Simulation summary

silicon diphosphide (space group P-421m) by time-dependent LDA -> main peak of electron energy loss by TDDFT 17.9 eV
rock-salt TiN (space group Fm-3m) by time-dependent LDA -> main peak of electron energy loss by TDDFT 24.6 eV
antimonous chloride (space group P63/m) by time-dependent LDA -> main peak of electron energy loss by TDDFT 18.7 eV
double perovskite caesium sodium bismuth chloride by time-dependent LDA -> main peak of electron energy loss by TDDFT 20.0 eV
NbTc2Si (space group Fm-3m) by time-dependent LDA -> main peak of electron energy loss by TDDFT 24.0 eV
europous chloride (space group Fm-3m) by time-dependent LDA -> main peak of electron energy loss by TDDFT 27.4 eV
LiAlCl4 (space group I-4) by time-dependent LDA -> main peak of electron energy loss by TDDFT 19.2 eV
NaZnAs (space group P4/nmm) by time-dependent LDA -> main peak of electron energy loss by TDDFT 13.9 eV
lithium niobate-type magnesium metagermanate by time-dependent r2SCAN -> main peak of electron energy loss by TDDFT 24.3 eV
lithium bisulfide (space group Ama2) by time-dependent LDA -> main peak of electron energy loss by TDDFT 18.3 eV
Re3BeAlSi4 (space group I4mm) by time-dependent LDA -> main peak of electron energy loss by TDDFT 22.5 eV
Cs2SiCl6 (space group Fm-3m) by time-dependent LDA -> main peak of electron energy loss by TDDFT 22.3 eV